NbW2Al in P4_2/mmc, tetragonal, wavelength: 633, thickness: 10
functional: PBEsol
mean absorption of a small sphere in water from 700 to 1350 nm: 3.2 μm² per μm³
mean ε2 of the transitions between bands from 800 to 2500 nm: 52.6

K2S2 in P-62m
functional: r2SCAN+rVV10
lowest optical vibration at Γ: 83 cm⁻¹
highest vibration at Γ, with the longitudinal shift: 483 cm⁻¹